Task: estimate the PBE result for rhombohedral ordered Cd₀.₅Zn₀.₅O [R3m, no. 160].
Answer: cell volume per atom 14.6 A^3/atom

Task: estimate the r2SCAN+D3(BJ) result for monoclinic Al₆Te₂Se₃S [Cm, no. 8].
Answer: cell volume per atom 26.9 A^3/atom